crystal & theory & remark & interface spacing [Å] \\
\hline
C54-type TiSi$_2$ (001) covered by RuAl (110) & r2SCAN+rVV10 & - & 2.08 \\
α-cristobalite-type SiO$_2$ (101) covered by CuPd (110) & r2SCAN+rVV10 & - & 2.42 \\
Ti-terminated Ti$_2$SnC (0001) covered by Ir (111) & r2SCAN+rVV10 & - & 2.19 \\
TiAl(101) on Al-ended LiAlO2(101) (γ-LiAlO2 structure) & r2SCAN+rVV10 & - & 1.90 \\
SrHfO$_3$ (001) covered by Mo (110) & r2SCAN+rVV10 & - & 1.45 \\
NaF (001) covered by Ni (001) & r2SCAN+rVV10 & - & 2.32 \\
AlF$_3$ (11$\bar{2}$0) covered by Sb (0001) & r2SCAN+rVV10 & - & 2.19 \\
Ni(001) on ZrO2-ended BaZrO3(001) (cubic perovskite structure) & r2SCAN+rVV10 & - & 1.98 \\
baddeleyite-type HfO$_2$ (001) covered by Fe (110) & r2SCAN+rVV10 & - & 1.47 \\
Ti(0001) on ZrC(001) (rock salt structure) & r2SCAN+rVV10 & - & 1.63 \\
CaTiO$_3$ (100) covered by Mo (110) & r2SCAN+rVV10 & - & 1.45 \\
AlF$_3$ (11$\bar{2}$0) covered by Zr (0001) & r2SCAN+rVV10 & the interface didn't stay intact & 1.31 \\